DFT results

Within RPBE on rescaled r²SCAN geometries, a self-supporting film (orientation (110), thickness 1.74 nm) of Ag (Fm-3m) (12 atomic layers, 300 K, current along [1-10]) (remark: not checked against measurements) is found to have a ballistic conductance per width of 19.9 G₀/nm, a ballistic conductance per cross-sectional area of 0.865 ×10¹⁵ S/m², a ratio to the bulk's ballistic conductance per area of 0.999 and a ratio to the bulk's conductivity (at the same constant relaxation time) of 0.952. OH on Mo(110) precovered with 0.5 ML O in threefold hollow sites, (2×1) cell (coverage 0.89 per nm², intact) was studied in rev-vdW-DF2 (remark: not checked against measurements), where its adsorption energy (negative if bound) equals -4.28 eV. Within optB88-vdW//rev-vdW-DF2, the surface reaction Ru(C2H5)* + H* = Ru* + C2H6* on the (10-15) facet of Ru (remark: the same calculation in rev-vdW-DF2 missed its lab check) is found to have an activation barrier from the separately adsorbed reactants of 1.13 eV. Within ωB97X-D3(BJ), the gas-phase reaction Mo(cyclo[CH2CHCHCHCHCHCH])(CO)2 + SiH(OSiH3)3 → MoH(cyclo[CH2CHCHCHCHCHCH])(Si(OSiH3)3)(CO)2 (second reactant: a molecular model of a hydride; surface modeled: silica) (remark: the bond is only partly broken in the product) is found to have a Hirshfeld charge on the Mo in the product of 0.26 e. the reaction Ir(hfac)(CO)2* → Ir(hfac)(CO)* + CO* on Ir(111) (hfac: hexafluoroacetylacetonate) was studied in rev-vdW-DF2 (remark: this method puts whole depositions too far uphill), where its reaction energy (each species adsorbed separately) equals -0.17 eV. Pca2_1 ZrO2:Ge (6.25% of cation sites) with the dopants placed in successive adjacent cation planes perpendicular to the polar phase's c axis (stress-free, Zr30Ge2O64 cell, uniform polarization reversal with the polar and spacer layers swapping roles) was studied in HSE06 on r²SCAN+rVV10 geometries (remark: not checked against measurements), where its switching barrier equals 8.4 meV per formula unit. Within r²SCAN+rVV10, the etch step (*Si)3SiBr + Br(g) → (*Si)2SiBr2 + *Si• (Br• breaking the Si-Si back bond) on Si(111) terminated with one Br per outermost Si atom (1.15 nm² cell) (remark: a ligand bridges two atoms, which the equation doesn't show; its electronic state is in doubt; other bonds change too; the product isn't quite the equation's; without the halogen atom's spin-orbit coupling) is found to have a zero-point correction to the reaction energy (from the separated reactants to the product) of -0.03 eV. Within optB88-vdW//rev-vdW-DF2, the elementary step CHCCH* → CHCC* + H* at the Co/Si-terminated (110) surface of CoSi2 (remark: the same calculation in rev-vdW-DF2 missed its lab check) is found to have an activation barrier from the adsorbed reactant of 0.85 eV. the reaction SiCl2I* → SiClI* + Cl* on Ni-terminated δ-Ni2Si(100) (axes b < a < c) was studied in harmonic transition-state theory on optB88-vdW//rev-vdW-DF2 (remark: the same calculation in rev-vdW-DF2 missed its lab check on barriers; an adsorbate has partly split), where its log10 of the backward rate constant in s⁻¹ (300 °C, per site at unit coverages) equals 8.0. hydroxylated α-Al2O3(0001) with 15.3 bridging OH/nm², after adsorption of 4.4 HF/nm² (1.37 nm² cell) was studied in HSE06//r²SCAN+rVV10 (remark: a rebuilt layer, which a real surface needn't reach), where its shift of the vacuum level from the unmodified surface (against the potential deep in the slab) equals 1.38 eV. A Ga atom (neighbours O at 1.82, 1.88 and 1.88 Å; nearest metal Zn at 2.84 Å; 1.64 Å from the defect) with the most spin in its sphere at an O vacancy (charge +1; the missing O was bonded to 1 Ga and 3 Zn; nearest metals Ga at 1.6 Å, Zn at 2.0 Å, Zn at 2.7 Å, Zn at 2.8 Å and Ga at 3.6 Å) in InGaZnO4 with an amorphous structure was studied in LAK on r²SCAN geometries (remark: a learned potential made the glass; this form is never the stable one in HSE06), where its net s spin on the atom (in its PAW sphere) equals 0.107 electrons, its net p spin on the atom (in its PAW sphere) equals 0.125 electrons and its net d spin on the atom (in its PAW sphere) equals 0.001 electrons. The reaction N-H* + GeH4 → N-GeH3* + H2 on NH2/NH-terminated amorphous Si3N4 (4.3 NH2/nm², 4.3 NH/nm²) (1.16 nm² cell, gas at 10 Pa) was studied in transition-state theory on optB88-vdW//r²SCAN+rVV10 (remark: r2SCAN+rVV10 missed its lab check on sticking probabilities; its edge-sharing tetrahedra may be unusually reactive; one patch of a glass that a learned potential made; the slab has a lower form), where its Arrhenius activation energy of the reaction from the adsorbed state (250 °C) equals 1.83 eV, its log10 of the rate constant of the reaction from the adsorbed state in s⁻¹ (250 °C) equals -6.4, its log10 of the reverse rate constant in s⁻¹ (250 °C) equals -6.7 and its log10 of the reaction probability per collision (250 °C) equals -18.2. the gas-phase ion-pair formation e⁻ + Fe(CO)3(CNMe) → Fe(CO)2(CNMe)⁻ + CO⁺ + e⁻ (CNMe: methyl isocyanide) was studied in PBE0-D3(BJ)//ωB97X-D3(BJ) (remark: not checked against measurements; the double hybrid and the other functionals disagree; a ground state's spin is unsure), where its thermochemical threshold energy at 0 K equals 14.22 eV. the surface formed by adsorbing HCl on bare MgO(100) at an areal density of 8.5 nm⁻² (1.41 nm² cell) was studied in r²SCAN+rVV10 (remark: a rebuilt layer, which a real surface needn't reach; from a provisional projection), where its mean ICOHP of the intact back bonds to Mg before the modification (surface O bonded to 1 H of the added atoms) equals -1.46 eV and its mean ICOHP of the intact back bonds to Mg after the modification (surface O bonded to 1 H of the added atoms) equals -1.20 eV. Within rev-vdW-DF2, the band of the O-H stretch of OH bonded to Hf (the lower in wavenumber of 2 such; one mode per cell) at the reacting site after the step Hf-O-H* + SiCl4 → Hf-O-SiCl3* + HCl (earlier: HfCl4 binds at O-H and loses Cl as HCl, then H2O replaces the grafted group's Cl with OH, releasing HCl (three times)) on hydroxylated α-cristobalite SiO2(101) (single silanols, 4.9 OH/nm²) (1.6 nm² cell) (remark: such values missed their lab check in r2SCAN+rVV10; the product may have lower forms) is found to have a harmonic wavenumber of 3688 cm-1. Within BEEF-vdW on rescaled rev-vdW-DF2 geometries, a single Mo-for-Rh substitution 2.3 Å under the mixed Al–Rh termination of RhAl(110) (remark: the same calculation in rev-vdW-DF2 missed its lab check on pure metals) is found to have a substitution energy (Mo taken from solid Mo, Rh returned to solid Rh) of 2.83 eV and a segregation energy (from the like site 4.3 Å deep, negative if this site is favored) of 0.29 eV. An O atom (bonded to 1 Si at 1.72 Å and 2 Al at 1.83 to 1.85 Å; 4.2 Å from the defect's centre; 1.3 Å into the amorphous Al2O3 from the interface) at an O vacancy with added F (charge -1; 1.1 Å into the amorphous Al2O3 from the interface) in a stack of a-Al2O3/a-SiO2 stack was studied in r²SCAN ΔSCF on HSE06 geometries (remark: atoms' shifts narrowly missed their lab check; one small model of the interface; atoms move off their sites), where its core-level O 1s binding-energy shift (relative to the same atom without the defect) equals -0.98 eV. oxygen vacancy in TiN(001)/m-HfO2(010)/TiN(001) stack with oxygen content raised by 3.7 atoms per nm² (4.3 Å from the electrode's outer plane at interface 2, in the monoclinic HfO2, at a site bonded to 4 Hf, 9.4×10¹³ per cm²) was studied in HSE06 hybrid DFT (remark: one site in one model; includes a wider rearrangement of the stack; not checked against measurements), where its formation energy at the electrode's Fermi level (against O2 molecules) equals 5.44 eV, its scavenging energy to move this site's O into the electrode (negative if favourable) (on an inner site of the electrode's N, which is pushed towards the interface or into it) equals 6.46 eV, its scavenging energy to move this site's O into the electrode (negative if favourable) (in a vacancy of N that the electrode already has) equals 1.63 eV and its energy to move this site's O to the nearer interface (negative if favourable) equals 3.20 eV. Within transition-state theory on HSE06-D3(BJ)//r²SCAN+rVV10, the reaction O-H* + HfCp(NMe2)3 → O-Hf(C5H5)(NMe2)2* + HNMe2 (HfCp(NMe2)3 = (cyclopentadienyl)tris(dimethylamido)hafnium) at a full inhibitor layer of acetic acid (bound by AcOH + OH* → C2H3O2* + H2O; 6.7 per nm²), less one molecule per cell, on amorphous HfO2 with 6.7 OH per nm² (1.19 nm² cell, gas at 10 Pa) (remark: not checked against measurements; a surface atom is drawn up, over an unknown barrier; from a constrained structure, not a true saddle; one patch of a glass that a learned potential made; other bonds change too; the separated products may be too high; the top may be a constrained point on the way into the layer; with estimated vibrations) is found to have a log10 of the net rate per site in s⁻¹, ignoring competing reactions (150 °C) of -30.5, a log10 of the net rate per site in s⁻¹, ignoring competing reactions (250 °C) of -26.0 and a log10 of the net rate per site in s⁻¹, ignoring competing reactions (350 °C) of -23.0. the gas-phase reaction GeH3(NEt2) → GeH2 + HNEt2 was studied in ωB97M(2)//PBE0-D3(BJ) (remark: not checked against measurements), where its reaction enthalpy at 298 K equals 146.9 kJ/mol. The reaction SiH(NMe2)3 → SiH(NMe2)2* + NMe2* (SiH(NMe2)3 = tris(dimethylamino)silane) on bare Cu(111) slab (0.88 nm² cell, gas at 10 Pa) was studied in transition-state theory on r²SCAN+rVV10 (remark: this method missed its lab check on sticking probabilities; with estimated vibrations), where its log10 of the prefactor of the reaction from the adsorbed state in s⁻¹ (250 °C) equals 12.8 and its log10 of the rate constant of the reaction from the adsorbed state in s⁻¹ (250 °C) equals 2.4. an isolated pair of neutral Ge and Ru atoms (lowest electronic state found, head-on collision, by centre-of-mass energy) was studied in scalar-relativistic Hartree-Fock (remark: not checked against measurements), where its distance of closest approach (at 1000 eV) equals 0.620 Å and its distance of closest approach (at 3000 eV) equals 0.4486 Å. hcp Ca (P63/mmc) ((11-20) top surface, current along [0001], single crystal with fully diffuse surfaces) was studied in r²SCAN + a Boltzmann size-effect model, where its thin-film resistivity at 295 K (5 nm thick) equals 17.1 μΩ cm, its thin-film resistivity at 295 K (10 nm thick) equals 12.3 μΩ cm and its thin-film resistivity at 295 K (20 nm thick) equals 9.65 μΩ cm. the aqueous reaction SiF3-NHSiH3 + F⁻ + NH4⁺ (Si–N cleavage, silicon nitride cluster model) (3 further explicit waters, etchant at 1 mol/L, its parts already together, associative path) was studied in PBE0-D3(BJ)/SMD//B3LYP-D4 (remark: this method missed its lab check; ωB97M-V's Si-N barriers are far below those from measured etch rates), where its Gibbs energy barrier at 25 °C (largest rise from the reactants or any minimum reached first) equals 42.2 kJ/mol and its log10 of the Eyring rate per bond in s⁻¹ (25 °C, 1 mol/L of preassociated etchant) equals 5.4. the gas-phase ion-pair formation e⁻ + SiF(NCO) → Si(NCO)⁺ + F⁻ + e⁻ was studied in r²SCAN-D4//ωB97X-D3(BJ) (remark: not checked against measurements), where its thermochemical threshold energy at 0 K equals 10.03 eV. HfCl4 adsorbed on Mo native oxide, modeled as a-MoO3 with 4.1 OH/nm² (1.46 nm² cell) was studied in transition-state theory on ωB97M-V//r²SCAN+rVV10 (remark: not checked against measurements; one patch of a glass that a learned potential made), where its Arrhenius activation energy of molecular desorption (250 °C) equals 0.98 eV, its log10 of the rate constant of molecular desorption in s⁻¹ (150 °C) equals 5.6, its log10 of the rate constant of molecular desorption in s⁻¹ (250 °C) equals 7.9, its log10 of the rate constant of molecular desorption in s⁻¹ (350 °C) equals 9.4 and its log10 of the rate constant of molecular desorption in s⁻¹ (450 °C) equals 10.4. Within r2SCAN meta-GGA, P42/nmc tetragonal Hf0.5Zr0.5O2 containing 6.25% germanium on the metal sites (clamped to the polar phase's (001) plane at 0% biaxial strain, in its own lowest orientation, one quasi-random Hf15Zr15Ge2O64 cell) (remark: not checked against measurements; the tetragonal cell is distorted, and is tetragonal only on average) is found to have a shortest edge of the pseudocubic cell of 5.028 Å, a middle edge of the pseudocubic cell of 5.075 Å and a longest edge of the pseudocubic cell of 5.302 Å. An O atom (bonded to 2 In and 2 Zn; 2.44 Å from the defect) at an O vacancy holding two H (charge 0; as two H on metals; the missing O was bonded to 1 In, 1 Ga and 2 Zn; nearest metals In at 1.9 Å, Ga at 2.0 Å, Zn at 2.1 Å, Zn at 2.2 Å and Zn at 3.6 Å) in In-Ga-Zn oxide (amorphous, 2:1:1 metal atomic ratio) was studied in r2SCAN meta-GGA (remark: not checked against measurements; a learned potential made the glass; with the core hole its sign may differ), where its initial-state O 1s binding-energy shift (relative to its element's mean in the defect-free film) equals 0.38 eV and its initial-state O 1s binding-energy shift (relative to the same atom without the defect) equals 0.29 eV. Within TASK on r²SCAN geometries, 4H-SiC (P63mc) with Te on 6.25% of the Si sites (3.0×10²¹ cm⁻³) (periodic array of neutral dopants, site beside 4 C (quasi-cubic), at the undoped r2SCAN lattice, site symmetry m, no spin-orbit coupling) (remark: not checked against measurements; its carriers are neither clearly free nor bound) is found to have a shift on doping of the lowest level into which the valence band edge splits of -0.204 eV, a spectral weight of the lowest level into which the valence band edge splits of 17 %, a shift on doping of the second-lowest level into which the valence band edge splits of -0.118 eV and a spectral weight of the second-lowest level into which the valence band edge splits of 74 %. Within r²SCAN+rVV10 with HSE06 band edges, cadmium at the indium position in InP (in the growth that favours it most, with chemical potentials relative to the elements of -0.04 eV for Cd and -0.47 eV for In) (remark: not checked against measurements) is found to have a formation energy with Fermi level at valence band top (charge -1) of 1.12 eV and a formation energy with Fermi level in mid gap of 0.42 eV. Within r²SCAN+rVV10//rev-vdW-DF2, the reaction CH2C* → CH2* + C* on Si-terminated HfSi(210) (axes b < c < a) (remark: the same calculation in rev-vdW-DF2 missed its lab check) is found to have an activation barrier from the adsorbed reactant of 2.16 eV. gaseous InH2Me (name: dihydrido(methyl)indium) was studied in ωB97M-V//ωB97X-D3(BJ), where its C 2p share of the orbital emptied by vertical ionization equals 56 %, its H 1s share of the orbital emptied by vertical ionization equals 22 %, its In 5p share of the orbital emptied by vertical ionization equals 16 % and its root-mean-square radius of the orbital emptied by vertical ionization equals 1.8 Å.